First-principles data

At the r2SCAN+rVV10 level, I5 Na4 Rb1 [No. 12] shows a Rb 4p electron count per atom (filled states) of 6.0, a normalized first moment of the occupied Rb 4p projected density of states about the VBM of -9.48 eV, an I 5p electron count per atom (filled states) of 5.7 and a normalized first moment of the occupied I 5p projected density of states about the VBM of -0.86 eV.
At the r²SCAN level, Cs1 H3 Mn1 [No. 194] shows a Cs 5p electron count per atom (filled states) of 6.0, a normalized first moment of the occupied Cs 5p projected density of states about the VBM of -9.14 eV, a Mn 3d electron count per atom (filled states) of 5.4, a normalized first moment of the occupied Mn 3d projected density of states about the VBM of -2.69 eV, a H 1s electron count per atom (filled states) of 1.5 and a normalized first moment of the occupied H 1s projected density of states about the VBM of -3.46 eV.
At the r²SCAN level, Ga2 Hf1 Pd7 [No. 139] shows a Hf 5d electron count per atom (filled states) of 2.7, a hafnium 5d band centre (filled states only, Fermi level at zero) of -3.42 eV, a Pd 4d electron count per atom (filled states) of 9.3, a palladium 4d band centre (filled states only, Fermi level at zero) of -3.33 eV, a Ga 4s electron count per atom (filled states) of 1.2 and a gallium 4s band centre (filled states only, Fermi level at zero) of -7.21 eV.
At the r2SCAN+rVV10 level, Ag1 Cu3 In4 Te8 [No. 1] shows an Ag 4d electron count per atom (filled states) of 9.9, a normalized first moment of the occupied Ag 4d projected density of states about the VBM of -4.17 eV, a Cu 3d electron count per atom (filled states) of 9.8, a normalized first moment of the occupied Cu 3d projected density of states about the VBM of -2.22 eV, an In 5s electron count per atom (filled states) of 1.2 and a normalized first moment of the occupied In 5s projected density of states about the VBM of -6.39 eV.
According to r²SCAN, GaAsO3 [Cm] has a Ga 4s electron count per atom (filled states) of 0.5, a normalized first moment of the occupied Ga 4s projected density of states about the VBM of -6.15 eV, a Ga 4p electron count per atom (filled states) of 0.8, a normalized first moment of the occupied Ga 4p projected density of states about the VBM of -4.01 eV, an As 4s electron count per atom (filled states) of 1.4 and a normalized first moment of the occupied As 4s projected density of states about the VBM of -6.59 eV.
At the r2SCAN+U level, AgCo2GaF8 [C2/m] shows a Ga 4p electron count per atom (filled states) of 0.5, a normalized first moment of the occupied Ga 4p projected density of states about the VBM of -6.80 eV, a F 2p electron count per atom (filled states) of 5.7 and a normalized first moment of the occupied F 2p projected density of states about the VBM of -5.29 eV.
At the r2SCAN+rVV10 level, orthorhombic thallium bromide shows a Tl 6s electron count per atom (filled states) of 1.9, a normalized first moment of the occupied Tl 6s projected density of states about the VBM of -3.82 eV, a Tl 6p electron count per atom (filled states) of 0.9, a Br 4p electron count per atom (filled states) of 5.4 and a normalized first moment of the occupied Br 4p projected density of states about the VBM of -1.83 eV.
According to r2SCAN+rVV10, Ac1 K3 Se6 Y2 [No. 12] has a K 3p electron count per atom (filled states) of 6.0, a normalized first moment of the occupied K 3p projected density of states about the VBM of -12.96 eV, an Y 4d electron count per atom (filled states) of 1.7, an Ac 6d electron count per atom (filled states) of 1.8, an Ac 5f electron count per atom (filled states) of 0.5 and a normalized first moment of the occupied Ac 5f projected density of states about the VBM of -2.08 eV.
According to r2SCAN+rVV10, K4Na3AgCl8 [R-3m] has a K 3p electron count per atom (filled states) of 6.0, a normalized first moment of the occupied K 3p projected density of states about the VBM of -12.15 eV, an Ag 4d electron count per atom (filled states) of 9.9, a normalized first moment of the occupied Ag 4d projected density of states about the VBM of -1.28 eV, a Cl 3p electron count per atom (filled states) of 5.8 and a normalized first moment of the occupied Cl 3p projected density of states about the VBM of -1.98 eV.
At the r2SCAN+rVV10 level, F2 I4 Rb2 Ti1 [No. 12] shows a Rb 4p electron count per atom (filled states) of 6.0, a normalized first moment of the occupied Rb 4p projected density of states about the VBM of -10.17 eV, a Ti 3d electron count per atom (filled states) of 2.2, a normalized first moment of the occupied Ti 3d projected density of states about the VBM of -3.57 eV, an I 5p electron count per atom (filled states) of 5.4 and a normalized first moment of the occupied I 5p projected density of states about the VBM of -1.50 eV.
According to r²SCAN, YCuSn [Pnma] has an Y 4d electron count per atom (filled states) of 2.1, an yttrium 4d band centre (filled states only, Fermi level at zero) of -2.43 eV, a Cu 3d electron count per atom (filled states) of 9.7, a copper 3d band centre (filled states only, Fermi level at zero) of -3.30 eV, a Sn 5s electron count per atom (filled states) of 1.4 and a tin 5s band centre (filled states only, Fermi level at zero) of -8.00 eV.
According to r2SCAN+rVV10, C22H22CoN8O6S2 [No. 2] has a Co 3d electron count per atom (filled states) of 7.2, a normalized first moment of the occupied Co 3d projected density of states about the VBM of -1.76 eV, a C 2p electron count per atom (filled states) of 2.7, a normalized first moment of the occupied C 2p projected density of states about the VBM of -5.82 eV, an O 2p electron count per atom (filled states) of 4.8 and a normalized first moment of the occupied O 2p projected density of states about the VBM of -4.56 eV.
According to r²SCAN, PtRu2O6 [P-3m1] has a Pt 5d electron count per atom (filled states) of 7.6, a normalized first moment of the occupied Pt 5d projected density of states about the VBM of -4.56 eV, a Ru 4d electron count per atom (filled states) of 6.0, a normalized first moment of the occupied Ru 4d projected density of states about the VBM of -3.92 eV, an O 2p electron count per atom (filled states) of 4.8 and a normalized first moment of the occupied O 2p projected density of states about the VBM of -4.98 eV.
According to r²SCAN, Ni6 P4 Y1 [No. 187] has an Y 4d electron count per atom (filled states) of 2.5, an yttrium 4d band centre (filled states only, Fermi level at zero) of -4.09 eV, a Ni 3d electron count per atom (filled states) of 8.9, a nickel 3d band centre (filled states only, Fermi level at zero) of -2.65 eV, a P 3p electron count per atom (filled states) of 3.8 and a phosphorus 3p band centre (filled states only, Fermi level at zero) of -5.44 eV.
At the r2SCAN+rVV10 level, C9H8O4S [No. 2] shows a S 3p electron count per atom (filled states) of 3.8 and a normalized first moment of the occupied S 3p projected density of states about the VBM of -2.96 eV.
According to r²SCAN, Ga4 Lu1 Ti2 [No. 139] has a Ga 4s electron count per atom (filled states) of 1.0, a gallium 4s band centre (filled states only, Fermi level at zero) of -6.85 eV, a Ga 4p electron count per atom (filled states) of 2.3 and a gallium 4p band centre (filled states only, Fermi level at zero) of -3.16 eV.
According to r²SCAN, C2 Ge1 S1 Ti4 [No. 187] has a Ti 3d electron count per atom (filled states) of 2.9, a titanium 3d band centre (filled states only, Fermi level at zero) of -2.95 eV, a Ge 4s electron count per atom (filled states) of 1.5, a germanium 4s band centre (filled states only, Fermi level at zero) of -8.74 eV, a Ge 4p electron count per atom (filled states) of 2.9 and a germanium 4p band centre (filled states only, Fermi level at zero) of -3.11 eV.
According to r2SCAN+rVV10, La6 Sb2 Zn1 [No. 189] has a Sb 5s electron count per atom (filled states) of 1.5, an antimony 5s band centre (filled states only, Fermi level at zero) of -9.35 eV, a Sb 5p electron count per atom (filled states) of 3.7 and an antimony 5p band centre (filled states only, Fermi level at zero) of -2.68 eV.
At the r2SCAN+rVV10 level, Ag2 I8 Sn3 [No. 12] shows an Ag 4d electron count per atom (filled states) of 9.9, a normalized first moment of the occupied Ag 4d projected density of states about the VBM of -3.43 eV, a Sn 5s electron count per atom (filled states) of 2.0, a normalized first moment of the occupied Sn 5s projected density of states about the VBM of -5.52 eV, a Sn 5p electron count per atom (filled states) of 1.7 and an I 5p electron count per atom (filled states) of 5.3.
According to r²SCAN, As1 Ba2 Rh6 Sn1 [No. 148] has a Sn 5p electron count per atom (filled states) of 2.9, a tin 5p band centre (filled states only, Fermi level at zero) of -3.13 eV, an As 4s electron count per atom (filled states) of 1.6, an arsenic 4s band centre (filled states only, Fermi level at zero) of -12.17 eV, an As 4p electron count per atom (filled states) of 3.7 and an arsenic 4p band centre (filled states only, Fermi level at zero) of -4.43 eV.
At the r²SCAN level, Hf4 In5 Zn2 [No. 10] shows an In 5p electron count per atom (filled states) of 2.3 and an indium 5p band centre (filled states only, Fermi level at zero) of -3.23 eV.
According to r2SCAN+rVV10, Pa2 Rb3 Se6 U1 [No. 12] has a U 5f electron count per atom (filled states) of 3.0, a uranium 5f band centre (filled states only, Fermi level at zero) of -0.91 eV, a Se 4p electron count per atom (filled states) of 4.6 and a selenium 4p band centre (filled states only, Fermi level at zero) of -3.77 eV.
At the r2SCAN+rVV10 level, Br6 In1 Li1 Zr1 [No. 163] shows an In 5s electron count per atom (filled states) of 1.9, a normalized first moment of the occupied In 5s projected density of states about the VBM of -2.52 eV, an In 5p electron count per atom (filled states) of 0.8, a Zr 4d electron count per atom (filled states) of 2.5, a Br 4p electron count per atom (filled states) of 5.4 and a normalized first moment of the occupied Br 4p projected density of states about the VBM of -2.89 eV.
According to r²SCAN, La5Zn4In [P4/mmm] has an In 5s electron count per atom (filled states) of 1.2, an indium 5s band centre (filled states only, Fermi level at zero) of -5.24 eV, an In 5p electron count per atom (filled states) of 2.0 and an indium 5p band centre (filled states only, Fermi level at zero) of -1.41 eV.
At the r²SCAN level, WNiPt14 [P4/mmm] shows a W 5d electron count per atom (filled states) of 4.7, a tungsten 5d band centre (filled states only, Fermi level at zero) of -4.03 eV, a Ni 3d electron count per atom (filled states) of 8.7, a nickel 3d band centre (filled states only, Fermi level at zero) of -2.10 eV, a Pt 5d electron count per atom (filled states) of 8.9 and a platinum 5d band centre (filled states only, Fermi level at zero) of -3.55 eV.
According to r²SCAN, F8 Ra1 Yb2 [No. 12] has an Yb 5d electron count per atom (filled states) of 0.9, a normalized first moment of the occupied Yb 5d projected density of states about the VBM of -3.73 eV, an Yb 4f electron count per atom (filled states) of 13, a normalized first moment of the occupied Yb 4f projected density of states about the VBM of -1.07 eV, a F 2p electron count per atom (filled states) of 5.6 and a normalized first moment of the occupied F 2p projected density of states about the VBM of -2.85 eV.
According to r²SCAN, Al1 La1 Ni3 Zn1 [No. 10] has a La 5d electron count per atom (filled states) of 2.6, a lanthanum 5d band centre (filled states only, Fermi level at zero) of -2.62 eV, a La 4f electron count per atom (filled states) of 0.2, a lanthanum 4f band centre (filled states only, Fermi level at zero) of -1.86 eV, a Ni 3d electron count per atom (filled states) of 8.9 and a nickel 3d band centre (filled states only, Fermi level at zero) of -1.81 eV.
According to r²SCAN, Ga1 Ir1 Pd1 Sn1 Sr1 [No. 129] has a Ga 4p electron count per atom (filled states) of 2.3, a gallium 4p band centre (filled states only, Fermi level at zero) of -2.91 eV, a Sn 5s electron count per atom (filled states) of 1.5, a tin 5s band centre (filled states only, Fermi level at zero) of -7.53 eV, a Sn 5p electron count per atom (filled states) of 2.8 and a tin 5p band centre (filled states only, Fermi level at zero) of -3.20 eV.
According to r²SCAN, Mg1 Pd2 Ta1 [No. 123] has a Ta 5d electron count per atom (filled states) of 4.0, a tantalum 5d band centre (filled states only, Fermi level at zero) of -2.44 eV, a Pd 4d electron count per atom (filled states) of 9.3 and a palladium 4d band centre (filled states only, Fermi level at zero) of -3.72 eV.
According to r²SCAN, Mg1 Rh2 Y2 [No. 15] has an Y 4d electron count per atom (filled states) of 2.0, an yttrium 4d band centre (filled states only, Fermi level at zero) of -2.20 eV, a Rh 4d electron count per atom (filled states) of 8.6 and a rhodium 4d band centre (filled states only, Fermi level at zero) of -2.35 eV.
At the r²SCAN level, Sc3MgCu4 [R-3m] shows a Sc 3d electron count per atom (filled states) of 2.0, a scandium 3d band centre (filled states only, Fermi level at zero) of -1.92 eV, a Cu 3d electron count per atom (filled states) of 9.7 and a copper 3d band centre (filled states only, Fermi level at zero) of -3.32 eV.
At the r²SCAN level, Ca2 Ga3 Si1 [No. 25] shows a Ga 4s electron count per atom (filled states) of 1.1, a gallium 4s band centre (filled states only, Fermi level at zero) of -7.26 eV, a Ga 4p electron count per atom (filled states) of 2.7, a gallium 4p band centre (filled states only, Fermi level at zero) of -2.83 eV, a Si 3p electron count per atom (filled states) of 3.3 and a silicon 3p band centre (filled states only, Fermi level at zero) of -3.08 eV.